CsTiTe2 (space group C2/c), (001) surface, 8.8 Å film | HSE06 hybrid DFT | net moment: 0.25 μB per atom
SrPdIn (space group Pnma), (001) surface, 8.5 Å film | PET-OMat-S (machine-learned potential) | surface energy: 0.68 J/m²
In2Ag4BiSb (space group Amm2) | PET-OMAD-S (machine-learned potential) | elastic Debye temperature: 149.7 K
Pd2In (space group C2/m) | HSE06 hybrid DFT | density of states within about 0.4 eV of the Fermi level: 0.247 states/eV per atom
4H-SiC (space group P63mc), Be substituting for Si (site 1 of 2), 1 in 36 | PET-OMat-S (machine-learned potential) | substitution energy: 3.13 eV
NbW2SnS8 (space group P3m1), In incorporated on the W sublattice (site 2 of 2), 1-in-6 replacement | r2SCAN+rVV10 | density of states within about 0.4 eV of the Fermi level: 0.340 states/eV per atom
HfTi2N3 (space group P4/nmm), C substituting for N (next to 6 Ti), 1 in 24 | DFT (PBEsol) | substitution energy: 1.64 eV
CaMgAl (space group P-62m) | HSE03 (remark: doubtful) | density of states within about 0.2 eV of the Fermi level: 0.494 states/eV per atom
Pd2AgSe4 (space group I41/amd), In incorporated on the Ag sublattice, 1-in-4 replacement | DFT (PBEsol) | lattice constant a: 7.589 Å | lattice constant c: 10.64 Å | mean distance from the doped site to its 4 nearest neighbours: 2.641 Å | change in volume per atom: 1.640 %
Pd2Au2Bi, (100) film, ≈14-Å-thick layer with the outermost Au substituted by Pt, indices in the ordered crystal's lattice basis | r2SCAN meta-GGA (remark: doubtful: the cells may differ in a second way, such as a distortion that only some of them made, so their differences needn't come from the stated change) | work function: 4.39 eV
CrSeBr (chromium selenide bromide) (space group Pmmn), sheet, 1-layer | rVV10 | cleavage energy: 0.32 J/m²
AgSn2Sb3 (space group Cc), neutral vacant Sb site (site 3 of 3), simulation box of 36 atoms | r2SCAN meta-GGA | density of states within about 0.4 eV of the Fermi level: 0.213 states/eV per atom
NbRu3Ge2 (space group P4/mmm), (110) surface plane, 10.6 Å thick film | DFT (PBEsol) | work function: 4.52 eV
Hf2Ir6B (space group Fm-3m) | HSE06 hybrid DFT | density of states within about 0.4 eV of the Fermi level: 0.274 states/eV per atom
Ni3PtPd3Al (space group C2/c) | PBEsol+DMFT | largest lasting moment of a d shell in the paramagnet: 0.489 μB | largest instantaneous moment of a d shell: 1.042 μB | mass enhancement of the quasiparticles: 2.311
Ba3SrBi2S (space group Immm) | AM05 | mean electron mass: 0.08 electron masses